Task: estimate the r²SCAN result for PbCd$_{3}$Se$_{4}$ (Pm-3m).
Answer: electronic DOS in a window of about ±0.4 eV centered on the Fermi energy 0.124 states/eV per atom and highest phonon frequency at q = 0 for the cell used in the calculation 143.7 cm⁻¹

Q: What does r2SCAN+rVV10 give for Ge$_{2}$MnTe$_{4}$ (C2/m)?
A: The electronic DOS in a window of about ±0.4 eV centered on the Fermi energy is 0.405 states/eV per atom, the spin polarization ratio near the Fermi energy is 12.84 % and the maximum spin magnetic moment on a single atom is 4.131 μB.